formula; symmetry; method; E_f [eV atom⁻¹]
MnCo; Pm-3m; r²SCAN; -0.12
Ti2VO4; C2221; r²SCAN+U; -2.83
copper(II) orthovanadate; P-1; HSE06; -1.65
Sn3Se4; R-3m; r²SCAN+rVV10; -0.42
beta-lithium gallate; -; r²SCAN; -2.21
BiSc6S4; Cmcm; r²SCAN; -1.71
HfSe; P-6m2; r²SCAN; -1.35
Zn2SnS4; I-42m; HSE06; -0.71